Simulation summary

- TiCuAg (P63/mmc): PET-OMAD-S (machine-learned potential) volume per atom 14.6 Å³/atom
- ScPdGa5 (P4/mmm): MS1 enthalpy of formation -0.56 eV atom⁻¹
- CuC2N2Se2 (P-1), keeping the CuC2N2S2 lattice: rVV10 total magnetic moment per atom 0.14 Bohr magnetons per atom
- InGaAl2P4 (P-4m2): r²SCAN stiffness matrix element C33 128.4 GPa, stiffness matrix element C44 60.67 GPa, ν_VRH 0.262, theoretical Vickers hardness (Hv, empirical model) 7.220 GPa, aggregate compressional wave velocity VP 6.529 km/s, shear sound speed (polycrystalline) 3.707 km/s
- full-Heusler HfNi2Sn (Fm-3m): LAK calculated band gap 0.00 eV; vs measured: band gap = 0 eV (Heusler, a metal, no gap)
- La2TaNbO8 (Cm): GW (G0W0@PBEsol) calculated band gap 4.57 eV
- GeGaSbSe (P3m1): SevenNet-l3i5+D3(BJ) (machine-learned potential) enthalpy of formation -0.19 eV atom⁻¹
- Al4Nb7Mo (I4/mmm): r²SCAN calculated band gap 0.00 eV